Task: estimate the r2SCAN meta-GGA result for a freestanding nanowire (growth direction [2$\bar{1}$$\bar{1}$0], diameter 1.53 nm) of osmium (P6$_{3}$/mmc, #194) (36 atoms per repeat).
Answer: broken-bond fraction of the ideal bulk-truncated structure (bulk bonds ≤ 3.21 Å) 16 % and ratio of undercoordinated to total atoms N$_{uc}$/N$_{tot}$ for the ideal bulk truncation 50 %

Task: estimate the r2SCAN meta-GGA result for a freestanding nanowire (growth direction [111], diameter 0.96 nm) of ruthenium aluminide (Pm$\bar{3}$m, #221) (28 atoms per repeat, as Al14Ru14).
Answer: broken-bond fraction of the ideal bulk-truncated structure (bulk bonds ≤ 3.1 Å) 27 % and ratio of undercoordinated to total atoms N$_{uc}$/N$_{tot}$ for the ideal bulk truncation 71 %

Task: estimate the r2SCAN meta-GGA result for a freestanding nanowire (growth direction [100], diameter 1.06 nm) of rhodium silicide (P2$_{1}$3, #198) (32 atoms per repeat, as Rh16Si16).
Answer: broken-bond fraction of the ideal bulk-truncated structure (bulk bonds ≤ 2.98 Å) 25 % and ratio of undercoordinated to total atoms N$_{uc}$/N$_{tot}$ for the ideal bulk truncation 69 %

Q: What does r2SCAN meta-GGA give for a free-standing 0.96 nm diameter [111] nanowire of IrAl (Pm-3m) (28 atoms per repeat, as Al14Ir14)?
A: The broken-bond fraction of the ideal bulk-truncated structure (bulk bonds ≤ 3.11 Å) is 27 % and the ratio of undercoordinated to total atoms N$_{uc}$/N$_{tot}$ for the ideal bulk truncation is 71 %.